PBEsol gives the (111) surface of Al2Ti in Fm-3m (17.8 Å film) an E_vac − EF of 4.52 eV. r2SCAN predicts that the (001) surface of NaHg in Cmcm (8.0 Å film) has an E_vac − EF of 2.90 eV. r2SCAN predicts that a (112̄0)-oriented surface of AgAlCo in P3m1 (film 4.2 angstroms in thickness) (remark: doubtful) has an E_vac − EF of 4.37 eV. PBE gives a (010)-oriented surface of AgAlCu in Imm2 (film 7.9 angstroms in thickness) an E_vac − EF of 3.83 eV. PBE gives a (110)-oriented surface of MoB-type tungsten monoboride (film 6.7 angstroms in thickness) an E_vac − EF of 4.61 eV. r2SCAN gives a (110)-oriented surface of Al₅Cu₃Ru₂ in C2/m (film 4.0 angstroms in thickness) an E_vac − EF of 4.55 eV. PW91 gives a (100)-oriented surface of Ir₂Si₂TaZr in Pmn2₁ (film 7.8 angstroms in thickness) an E_vac − EF of 4.57 eV. PBEsol predicts that the (100) surface of CaCO in I4mm (7.2 Å film) has an E_vac − EF of 2.79 eV.